First-principles data

Formula & Space group & Theory & Electronic heat capacity coefficient γ$_{el}$ (r2SCAN functional) [mJ/(mol K²)] \\
\hline
Th$_{3}$YC$_{2}$As$_{2}$ & R$\bar{3}$m & r2SCAN with the coupling to phonons & 5.44 \\
La$_{4}$As$_{3}$ & I4/mmm & r2SCAN with the coupling to phonons & 9.17 \\
PbNb$_{7}$Zr$_{2}$ & R$\bar{3}$m & r2SCAN with the coupling to phonons & 56.21 \\
TaCaN$_{2}$ & R$\bar{3}$m & r2SCAN with the coupling to phonons & 6.34 \\